- MoSi2-type ZnTi$_2$: r2SCAN ΔE$_f$ -0.2 eV/atom
- CrOF (space group Pmmn): r²SCAN+U+rVV10 volume per atom 11 Å^3/atom
- CdCu$_2$GeSe$_3$S (space group Cm): r²SCAN+rVV10 bulk modulus 70 GPa
- Fe$_2$Er$_3$Si$_3$ (space group Cmcm): r2SCAN (remark: 4f moments left out) net magnetization 0.0 μ_B/atom